First-principles data

Pd₆SnTe₂(100) surface in No. 107, 8.0 Å film by PBEsol => density of states within about 0.2 eV of the Fermi energy 0.579 states/eV per atom
Ti₅Ru₄Ga in No. 123, substitutional Sn on the Ga site, 1 in 4 by r2SCAN-L (remark: doubtful: it includes the strain energy of another functional's geometry) => substitutional energy 1.22 eV
La₂FeAlO₆(100) surface in No. 87, 8.1 Å film by r²SCAN (remark: not the ground state) => net magnetic moment μ 0.50 μB/atom
Ga₆PSb₅ in No. 25, substitutional In on the Ga site (site 3 of 4), 1 in 24 by PET-OMat-S (machine-learned potential) => substitutional energy 0.25 eV
Sr2PdIn2Sn4 in I4/mmm by PBEsol => E_f -0.48 eV/atom
ZrSn₂Se₆, substitutional Sb on the Se site in a sheet, 1 in 24 by HSE06 (remark: doubtful) => computed largest energy gap near the Fermi level 0.521 eV
dipotassium trisulfide(100) surface in No. 36, 7.2 Å film by r²SCAN => electron affinity (EA) 2.81 eV
Zr₅BN₄ in No. 87 by r²SCAN => density of states within about 0.4 eV of the Fermi energy 0.268 states/eV per atom